ordered InAs₀.₄P₀.₄Sb₀.₂ (space group No. 1) was studied in BLYP (remark: doubtful: it includes the strain energy of another functional's geometry), where its alloy formation enthalpy from the I-4 parent compounds In₅As₄Sb and In₅P₄Sb equals 2.373 meV/atom.